Simulation summary

ZrTi7C4 (space group Pm, No. 6), V(C)^{0} (site 3 of 3), supercell of 36 atoms / DFT (r2SCAN) / density of electronic states g(E) within roughly 0.4 eV on either side of the Fermi level: 0.697 states/eV per atom
ScNiZn4 (space group Pmma, No. 51), Hf(Sc), 1-in-4 replacement / r2SCAN+rVV10 / density of electronic states g(E) within roughly 0.4 eV on either side of the Fermi level: 0.438 states/eV per atom